{"formula": "monoclinic HfO2", "case": "substitutional Au impurity at the Hf site (AuHf), total magnetic moment 0 μB for q = +1 and 1 μB for q = 0, metastable configuration at q = 0", "xc": "HISS", "remark": "one charge is never the lowest (negative U); the host also self-traps holes; such values missed their lab check", "Eem^vert (h⁺ capture, initial q = 0) [eV]": 0.71, "vertical photoionization energy for hole emission from charge state +1 [eV]": 3.59}